Calculated properties

Within DFT (PBEsol), the band of the bend of GeH bonded to three Ge (2 modes per cell) at the reacting site before the step GeH3(g) + H* → GeH4(g) (at a surface Ge atom) on H-covered Ge(111) (1.2 nm² cell) is found to have an intensity-weighted band centre (harmonic) of 538 cm⁻¹.